{"formula": "a-SiO₂ surface, OH coverage 4.1 nm⁻²", "case": "reaction O-H* + SiPh(OMe)3 → O-SiPh(OMe)2* + MeOH (first ligand exchange), lateral cell area of 1.45 nm²", "xc": "RPBE//r2SCAN+rVV10", "remark": "r2SCAN+rVV10 missed its lab check on barriers; one patch of a glass that a learned potential made", "transition-state energy relative to the adsorbed state [eV]": 1.69, "transition-state energy relative to the separated reactants [eV]": 1.93, "reverse reaction barrier relative to the adsorbed product state [eV]": 1.64, "maximum uphill energy along the full pathway through desorption, from any state to any later one [eV]": 1.93}
{"formula": "clean Si(001)-(2×1) apart from the reaction site", "case": "reaction CH3* + H* → CH4(g) (recombinative desorption) at neighbouring atoms of two dimers in one row (Si-CH3 and Si-H), lateral cell area of 2.36 nm²", "xc": "RPBE//r2SCAN+rVV10", "remark": "r2SCAN+rVV10 missed its lab check on barriers", "activation energy [eV]": 2.55, "reverse reaction barrier relative to the adsorbed product state [eV]": 1.47}